Calculated properties

Compound & System & Functional & d_avg of the bonds involved in the stretching mode [angstrom] \\
\hline
α-cristobalite SiO2(101) with 4.9 single silanols per nm² & band of the Si-O stretch of OH bonded to Hf and Si (one mode per cell) at the reacting site before the step O-HfCl3* + NH3 → O-HfCl2(NH2)* + HCl (earlier: HfCl4 binds at O-H and loses Cl as HCl), 1.6 nm² cell & rev-vdW-DF2 & 1.688 \\